Simulation summary

| Compound | Case | Functional | Remark | Trap energy ET − EV for the +2/0 transition, with respect to the a-InGa3Zn2O8 valence band [eV] |
|---|---|---|---|---|
| an O vacancy near the interface of amorphous HfO2 on amorphous InGa3Zn2O8 | 0.7 Å into the amorphous InGa3Zn2O8 from interface 2 | HSE | one site in one model; one charge is only metastable; the glass itself may hold the carrier; a lower structure may be missing; this method missed its lab check | 3.26 |